First-principles data

Task: estimate the HSE06 on r²SCAN geometries result for a Ga atom (bonded to 4 O; 3.32 Å from the defect) at an O vacancy holding one H (charge -1; as H on metal; the missing O was bonded to 3 Ga; nearest metals Ga at 1.5 Å, Ga at 1.7 Å, Ga at 2.0 Å, Ga at 3.1 Å and Ga at 3.3 Å) in amorphous form of Ga2O3 (remark: such values missed their lab check; a learned potential made the glass; metals trap two of the electrons).
Answer: gallium-71 quadrupolar coupling C_Q 15.4 MHz

Task: estimate the harmonic transition-state theory on rev-vdW-DF2 result for the reaction (MeCp)* → cyclo[C(CH2)CHCHCHCH]* + H* on Si-terminated ZrSi2(021) (axes c < a < b) (remark: this method missed its lab check on barriers).
Answer: 200 °C forward rate constant, log10(k/s⁻¹) 2.6, 300 °C forward rate constant, log10(k/s⁻¹) 4.3, 400 °C forward rate constant, log10(k/s⁻¹) 5.4 and base-10 logarithm of the per-site reverse rate constant in s⁻¹ at 300 °C and unit coverages 0.0

Q: What does r²SCAN on r²SCAN+rVV10 geometries give for the adsorbed product of the step CoCp2 → Co(C5H5)* + C5H5* on bare (110)-oriented tungsten surface (0.88 nm⁻² coverage) (remark: the product may have lower forms)?
A: The Φ (with adsorbate) is 4.04 eV.

Q: What does PBEsol on rescaled r²SCAN geometries give for boron in an interstitial position in V2N (divanadium nitride) [#162] (in 1 bar B2H6 + 1 bar H2, provided no compound precipitates) (remark: not checked against measurements; the lowest interstitial has a host atom off its site, which may take a high barrier to reach; in the undisturbed crystal it would dissolve less, bind to vacancies more strongly and perhaps move faster)?
A: The log10 of the boron solubility (atoms per host atom) at 100 °C is -2.6.

Q: What does r²SCAN+rVV10 give for a surface Zr atom (bonded to 6 O, and to N of the adsorbate; 1.0 Å below the adsorbate-free surface's top heavy atom; one of 3 alike) beside intact adsorbed ZrCp(NMe2)3 on bare monoclinic ZrO2(-111) (coverage 0.75 per nm²)?
A: The shortest Zr–O bond length is 2.09 Å, the maximum Zr–O bond length is 2.28 Å and the surface–adsorbate Zr–N bond length is 2.43 Å.

Task: estimate the r2SCAN result for C on O's site in a stack of amorphous Al2O3 between TiN(001) electrodes with 5.2 more O per nm² (8.7 Å from the electrode's outer plane at interface 1, in the amorphous Al2O3, at a site bonded to 3 Al, 8.6×10¹³ per cm²) (remark: one site in one model; includes another atom's leaving its site; includes a wider rearrangement of the stack; a lone defect's would differ; not checked against measurements).
Answer: defect formation energy at the Fermi energy of the electrode relative to graphite and O2 molecules 8.55 eV

Task: estimate the HSE06 result for sulfur substituting for oxygen in ordered Hf0.5Zr0.5O2 [#7] (at an O site coordinated by 2 Hf and 2 Zr (mean distance 2.19 Å), magnetic moment 1 μB in charge state +5 and 0 μB in charge state +4, metastable configuration in charge state +4) (remark: it has rearranged away from the named sites; one charge is never the lowest (negative U); an unsure charge correction; a lower structure may be missing).
Answer: ΔQ (+5/+4) 7.10 amu^½ Å and ΔR_max between charge states +5 and +4 0.93 Å

Q: What does HISS give for a complex of zinc at a substitutional site and tin at a substitutional site in diamond cubic silicon [#227] (overall spin moment 0 μB when the defect charge is 0, 1 μB when it is -1) (remark: such barriers missed their lab check, and real ones can be far lower)?
A: The ΔE_b for e⁻ capture (Marcus), initial charge state 0 is 0.97 eV and the hole capture barrier from Marcus theory (initial charge state -1) is 0.33 eV.

Q: What does RPBE//rev-vdW-DF2 give for the elementary step Rh(acac)3* → Rh(CH3C(O)CHC(CH2)O)(acac)2* + H* on Rh(211) with 0.6 CH3 nm⁻² preadsorbed (1.78 nm² cell, acac: acetylacetonate) (remark: any barrier to entering the layer is left out)?
A: The transition-state energy referenced to the vapour-phase reactant is 1.38 eV.

Q: What does r2SCAN give for interstitial H in amorphous In2O3 (in cells of 150 atoms) (charge +1, hydroxyl O bonded to In at 2.15, 2.22 and 2.32 Å, next O at 1.43 Å from H) (remark: a learned potential made the glass; this method's wavenumbers just missed their lab check)?
A: The O-H stretching vibration wavenumber without anharmonic correction is 2306 1/cm, the d_O-H is 1.039 Å and the Bader charge of H is 0.62 e.

Q: What does rev-vdW-DF2//r²SCAN+rVV10 give for the reaction O-Ni(EtCp)* + H2O → O-Ni(OH)* + EtCpH (co-reactant's ligand exchange; following O-H* + Ni(EtCp)2 → O-Ni(EtCp)* + EtCpH; the grafted Ni is bonded to one O and one OH of the surface) on α-cristobalite SiO2(101) with 4.9 single silanols per nm² (1.63 nm² cell) (remark: not checked against measurements)?
A: The E_ads of the unreacted molecule (negative = bound) is -0.75 eV, the reaction energy after desorption of the gaseous product, relative to the separated reactants is 1.03 eV, the energy of reaction from isolated reactants to adsorbed products, before any product desorbs is 0.29 eV and the desorption energy of the gas-phase product is 0.74 eV.

Q: What does r²SCAN (VASP) give for Sb on B's site at the coherent twin boundary on (111) in BP [F-43m] (a rotation twin, charge 0)?
A: The Bader charge on Sb at the site closest to the fault plane is 0.7 e, the minimum Sb–P separation for the site nearest the fault plane is 2.387 Å, the Sb off-site displacement (site nearest the fault plane) is 0.07 Å, the antimony Bader net charge away from the fault (bulk-like site) is 0.7 e, the d_min(Sb–P) far from the fault is 2.395 Å and the Sb off-site displacement (far from the fault plane) is 0.01 Å.

Q: What does B3LYP-D4/C-PCM give for the first transition state in the aqueous cleavage of the Si-N bond of Si(NH2)(OH)2-NHSiH3 (a cluster model of silicon nitride) by F⁻ with NH4⁺ (3 further explicit waters, etchant at 1 mol/L, its parts already together, associative path; at this point: Si-F forms)?
A: The d(Si–N) for the bond to the leaving group is 1.720 Å, the imaginary frequency magnitude is 124 1/cm, the forming Si–F bond distance is 2.312 Å and the ∠(forming bond, bond to LG) is 79 °.

Task: estimate the rev-vdW-DF2 result for the surface reaction TaI5_ad → TaI4_ad + I_ad on Si-terminated TaSi2(10-12) in the presence of 17.7 coadsorbed Ta per nm² (slab area 1.53 × 10⁻¹⁴ cm² per cell) (remark: this method missed its lab check on clean surfaces' barriers; the layer has a lower arrangement that the search missed; the surface itself rearranges; the clean surface was searched harder than the layer; only an estimate, as no saddle converged; a reactant or product has no intact minimum; the clean surface's value is doubtful).
Answer: change in transition-state energy from the clean surface, with both energies relative to the gas -5.26 eV

Q: What does HSE06 give for Ba on Hf's site next to S on O's site in monoclinic HfO2 [P21/c] (charge +1, spin 1/2, on the O site with 3 Hf at a mean 2.08 Å, about C1 symmetry, nucleus: S with 2 O at 1.66 to 2.02 Å, 3 Hf at 2.48 to 3.21 Å and 1 Ba at 2.84 Å, part of the defect and with the most spin) (remark: this charge is never the stable one)?
A: The site spin magnetisation (Voronoi-cell integration) is 0.501 electrons, the l = 0 projected spin population in the atom's PAW sphere is 0.045 electrons, the p-orbital spin population in the atom's PAW sphere is 0.306 electrons and the d-projected spin magnetization within the atom's PAW sphere is 0.011 electrons.

Task: estimate the detailed balance with unit sticking on r²SCAN+rVV10//rev-vdW-DF2 result for SiBr3CH3 adsorbed on Si-terminated HfSi(210) (axes b < c < a) (remark: the same calculation in rev-vdW-DF2 missed its lab check on binding energies).
Answer: lg(k_des/s⁻¹) at T = 200 °C 7.7, lg(k_des/s⁻¹) at T = 300 °C 9.2 and lg(k_des/s⁻¹) at T = 400 °C 10.2

Q: What does DD-r²SCAN give for a vacant strontium site in tetragonal STO (overall spin moment 1 μB when the defect charge is -1, 0 μB when it is -2) (remark: one charge is never the lowest (negative U); depends on the cell's size; may include a distortion of the host itself; such values missed their lab check)?
A: The effective phonon frequency ħΩ for charge state -1 in the -1/-2 configuration coordinate diagram is 22 meV, the E_rel (q = -2, from the q = -1 geometry) is 1.42 eV, the HR factor, q = -2, starting at the q = -1 geometry is 51, the effective phonon frequency ħΩ for charge state -2 in the -1/-2 configuration coordinate diagram is 23 meV and the PL FWHM (0 K, electron capture, initial charge -1) is 0.52 eV.

Q: What does RPBE on rescaled r²SCAN geometries give for the bound F–vacancy pair, with the vacancy on the B site, in ZrB2 (zirconium diboride) [#191] (F coordinated by 3 Zr and 4 B, vacancy formation energy included, F referenced to F2 gas and removed B to elemental B) (remark: not checked against measurements)?
A: The solution energy E_sol excluding zero-point energy is 3.04 eV and the energy of solution corrected for zero-point vibrations using r2SCAN frequencies is 3.09 eV.

Q: What does PBEsol ΔSCF on r²SCAN+rVV10 geometries give for a surface Ti atom (bonded to 5 N, and to C of the adsorbate; 0.1 Å above the adsorbate-free surface's top heavy atom; one of 2 alike) beside the adsorbed product of the step ZnEt* → Zn* + Et* (earlier: ZnEt2 dissociates at its bond to Et) on pristine TiN (100) facet (0.86 nm⁻² coverage) (remark: its lab check passed, but had no case like this; the product may have lower forms)?
A: The Ti 2p3/2 core-level shift with respect to the substrate line is 0.24 eV.

Q: What does PBEsol give for a single Ag adatom at an A step (with a square microfacet) of Ir(111) (remark: the same calculation in r2SCAN+rVV10 missed its lab check on metal adatoms)?
A: The adsorption energy at the base of the step, with respect to an isolated atom (negative means binding) is -3.643 eV.

Task: estimate the transition-state theory with Eckart tunneling on ωB97M-V//ωB97X-D3(BJ) result for the gas-phase conversion of TaBr2F3 to TaBrF4 via protonolysis by HF with release of HBr (remark: this method missed its lab check on rates; overstated, as the saddle lies below the reactants).
Answer: log10 of the bimolecular rate constant in cm³/(molecule·s) at 100 °C (high-pressure limit) -11.9, log10 of the bimolecular rate constant in cm³/(molecule·s) at 200 °C (high-pressure limit) -12.2, log10 of the bimolecular rate constant in cm³/(molecule·s) at 300 °C (high-pressure limit) -12.3 and log10 of the bimolecular rate constant in cm³/(molecule·s) at 400 °C (high-pressure limit) -12.4

Task: estimate the r²SCAN+rVV10 result for the band of the rock of CH3 bonded to N (the higher in wavenumber of 2 such; one mode per cell) at the reacting site after the step SiMe3(NMe2) → SiMe3* + NMe2* on bare InAs(110) (1.6 nm² cell) (remark: not checked against measurements; the product may have lower forms).
Answer: infrared band strength per cell for out-of-plane polarisation 0.0 km/mol

Q: What does PBEsol give for zinc in an interstitial position in zinc-blende gallium antimonide (charge state q = 0) (remark: from a small supercell, whose images affect the defect strongly; the host's gap nearly or wholly closes in this functional)?
A: The k_stretch(Zn–Ga) for the 4 nearest Ga atoms is 1.6 eV/Å² and the k_stretch(Zn–Sb) for the 6 nearest Sb atoms is 1.0 eV/Å².

Q: What does PBEsol + non-self-consistent spin-orbit coupling on rescaled r²SCAN geometries give for a suspended (001)-oriented film, 1.23 nm in thickness, of PdSi (palladium monosilicide) [#62] ([100] transport at 300 K, 16 atomic layers, two Si-terminated surfaces with an as-cut outer Si–Pd interlayer distance of 0.73 Å) (remark: not checked against measurements)?
A: The ballistic Landauer conductance per unit width at μ − E_F = -0.2 eV is 5.07 G₀/nm, the ballistic Landauer conductance per unit width at μ − E_F = -0.1 eV is 5.10 G₀/nm, the ballistic Landauer conductance per unit width at μ − E_F = +0.1 eV is 8.43 G₀/nm and the ballistic Landauer conductance per unit width at μ − E_F = +0.2 eV is 8.48 G₀/nm.